Crystal & Space group & System & Method & Result & experimental value \\
\hline
Li4Ni3Pd3Nb2O16 & C2/m, #12 & - & r2SCAN+U & maximum atomic magnetic moment μ_max 1.66 Bohr magnetons; net magnetization 0.00 T; lowest energy among non-FM spin configurations, referenced to FM -3 meV per magnetic atom & - \\
Sc2Au3P4 & P1, #1 & - & r2SCAN+rVV10 & crystal density 7.54 g cm⁻³; E_compound − E_competing phases 91 meV/atom; E_coh 4.50 eV/atom; DOS at E_F 0.14 per eV per atom & - \\
BiCrO3 & C2/c, #15 & - & r2SCAN+U & magnetization M 0.0 μB/atom & saturation moment per atom = 0.01 μB (in a saturating field, approximate weak net moment of antiferromagnet, below 120 K) \\
MnFeGa2 & P4/mmm, #123 & - & DFT (r2SCAN) & maximum atomic magnetic moment μ_max 3.35 Bohr magnetons; net magnetization 0.16 T; absolute spin polarisation at the Fermi level 2 %; lowest energy among non-FM spin configurations, referenced to FM -93 meV per magnetic atom & - \\
UMnIrSn & F-43m, #216 & NSP calculation & DFT (r2SCAN) & V/N 18 Å^3/atom & - \\
Ba2Sr2MnFeTaWO12 & P-4, #81 & - & hybrid DFT (HSE06) & theoretical minimum vertical gap between the valence and conduction bands 1.01 eV & - \\
(1 1 2)-oriented β-CrPO4 surface & - & - & r2SCAN+U & IP 7.4 eV & - \\
antiperovskite Lu3AlC & Pm-3m & - & DFT (r2SCAN) & bulk modulus B 95 GPa & - \\
Sr2Ca2MnFeNb2O11F & Cc & - & DFT (r2SCAN) & maximum atomic magnetic moment μ_max 3.91 Bohr magnetons; net magnetization 0.00 T; lowest energy among non-FM spin configurations, referenced to FM -74.6 meV per magnetic atom & - \\
SrCoMoN3 & C2/m & - & DFT (r2SCAN) & magnetization M 0.0 μB/atom & - \\
BaC2 & Cmcm, #63 & - & DFT (r2SCAN) & crystal density 5.06 g cm⁻³; E_compound − E_competing phases 208 meV/atom; E_coh 5.68 eV/atom; DOS at E_F 0.14 per eV per atom & BaC2 (tetragonal, I4/mmm): density = 3.895 g/cm³ (X-ray) \\
CeVO4 & P2/c, #13 & - & DFT (r2SCAN) & crystal density 5.90 g cm⁻³; E_compound − E_competing phases 101 meV/atom; E_coh 6.48 eV/atom & CeVO4 (I41/amd): density = 4730 kg/m³ (295 K) \\